First-principles data

surface of dried amorphous SiO$_2$, with exposed Si atoms under strain and 1.4 free OH per square nanometre, C atom (bonded to 3 H and C) of intact adsorbed MeCHO, at a coverage of 0.69/nm² by PBEsol ΔSCF on r²SCAN+rVV10 geometries (remark: not checked against measurements; one small patch, and a learned potential made the glass; the surface is metastable, as it has a lower form; at best metastable, as a reacted form is lower; less sure, as electrons probably drifted into a level that the hole pulls down) → core-level C 1s binding-energy shift (relative to C bonded to 3 H and C in gaseous MeCHO) 0.45 eV
the aqueous cleavage of the In-O bond of [In(OH)3-OSi(OH)3]⁻ (a cluster model of a silicate of In) by H3PO4, 3 further explicit waters, etchant at 1 mol/L, a path on which the metal first binds the new group by ωB97M-V/SMD//B3LYP-D4 (remark: this method missed its lab check; no saddle was found, so a constrained structure stands in for it; includes the metal's uptake of water; the metal may hold too few waters; forms with a further bridge, which can be much lower, were left out) → electronic energy ΔE of the first TS (formation of the indium-oxygen bond) with the isolated reactants as zero -121.1 kJ mol⁻¹
low-density a-InGaZnO$_4$ model with ρ = 5.53 g·cm⁻³, O atom (bonded to 2 Ga and 2 Zn at 1.87 to 2.26 Å), pristine structure from quench run 5 by r2SCAN meta-GGA (remark: such values missed their lab check; a learned potential made the glass) → oxygen-17 quadrupolar coupling C_Q -3.60 MHz, electric field gradient asymmetry parameter 0.60
interstitial N atom beneath the θ-CuAl$_2$(001) surface with Al termination, N in its lowest-energy position at 2.15–5 Å depth, 1.4 atoms nm⁻² by rev-vdW-DF2 (remark: this method missed its lab check on pure metals) → absorption energy of N relative to NH$_3$(g) − 3/2 H$_2$(g) (negative = exothermic) -0.25 eV, E − E(N on surface) 0.32 eV
Cu$_2$O(100) with bridging OH at an areal density of 5.6/nm², standing in for copper's native oxide, reaction OH* + AcOH → OAc* + H2O (AcOH = acetic acid), surface cell area 1.43 nm² by HSE06-D3(BJ)//r²SCAN+rVV10 (remark: r2SCAN+rVV10 missed its lab check on barriers) → activation energy E$_a$ referenced to the adsorbed state 0.49 eV, apparent activation energy relative to the separated reactants -0.40 eV
alpha-Al$_2$O$_3$ (No. 167), nitrogen at an interstitial site, lowest-energy state along the hop path by HSE06 hybrid DFT (remark: not checked against measurements) → relaxation volume in charge state -3 with the Fermi level at the valence band maximum 15.8 Å^3, V$_{rel}$ (q = -3, E$_F$ = CBM) -8.8 Å^3
adsorbed CH$_4$ on Si-terminated tetragonal WSi$_2$(112) by optB88-vdW//rev-vdW-DF2 (remark: the same calculation in rev-vdW-DF2 missed its lab check on binding energies) → adsorption free energy in the harmonic approximation at 200 °C and 10 Pa 0.61 eV, adsorption free energy in the harmonic approximation at 300 °C and 10 Pa 0.76 eV, adsorption free energy in the harmonic approximation at 400 °C and 10 Pa 0.91 eV
diamond cubic Si (Fd-3m), interstitial Ag, charge +1 by DFT (PBEsol) → diagonal element of the isotropic on-site force-constant matrix of Ag 5.5 eV/Å²
Ta(CH3NCH2) adsorbed on Al-terminated Al3Ta(110) by RPBE//rev-vdW-DF2 (remark: the same calculation in rev-vdW-DF2 missed its lab check) → formation energy referenced to solid Ta and gas-phase CH$_4$, NH$_3$ and H$_2$ 3.50 eV
clean (0001) surface of cobalt, band of the antisymmetric C-H stretch of CH3 bonded to C (2 modes per cell) at the reacting site after the step EtSH → SEt* + H* (EtSH dissociates at a bond to H), 0.8 nm² surface cell by DFT (PBEsol) (remark: not checked against measurements; the product may have lower forms) → out-of-plane IR intensity per cell 4.0 km/mol
clean (110) surface of molybdenum, F atom (bonded to C; one of 3 alike) of intact adsorbed CF3COOH, at a coverage of 0.89/nm² by PBEsol ΔSCF on r²SCAN+rVV10 geometries (remark: not checked against measurements) → F 1s XPS chemical shift referenced to F bonded to C in the free CF$_3$COOH molecule after addition of the adsorbate-free surface's work function -2.19 eV
NiSi (No. 62), zinc at the nickel position by r2SCAN meta-GGA (remark: not checked against measurements) → Zn impurity formation energy, referenced to bulk Zn and bulk Ni 2.28 eV